Simulation summary

monoclinic CsH2N (space group Cm), ε_biax = +1% in the (100) plane by r2SCAN meta-GGA → strain energy per atom 0.250 meV/atom, average in-plane normal stress (+ tensile, − compressive) 0.209 GPa
trigonal In3BN3P (space group P3m1), ε_biax = +2% in the (11-20) plane by r2SCAN meta-GGA → strain energy per atom 10.32 meV/atom, average in-plane normal stress (+ tensile, − compressive) 5.524 GPa
trigonal TiV2Rh9 (space group P-3m1) by r²SCAN+SOC → ΔEf -0.5 eV atom⁻¹
monoclinic BaC2N2S2 (space group C2/c) by DFT (PBEsol) → ΔEf -0.5 eV atom⁻¹
cubic ordered Ba0.25Sr0.75Mg (space group Im-3m) by HSEsol → D(E) averaged from about 0.4 eV below to about 0.4 eV above EF 0.790 states/eV per atom, GH 14.28 GPa, E_VRH 34.54 GPa, highest Γ-point phonon frequency of the simulation cell 171.0 1/cm, formation energy referenced to the Pmma phases of BaMg and SrMg 8.539 meV/atom, Poisson's ratio νH in the Hill approximation 0.210
trigonal MgSnS2 (space group P3m1) by BEEF-vdW → ΔEf -1.0 eV atom⁻¹
monoclinic Hg2Ge2N3As (space group C2) by PET-OMat-S (machine-learned potential) → atomic volume 17 Å3/atom
tetragonal TiPt6Pd (space group P4/mmm), at p = 5 GPa by DFT (PBEsol) → D(E) averaged from about 0.2 eV below to about 0.2 eV above EF 0.890 states/eV per atom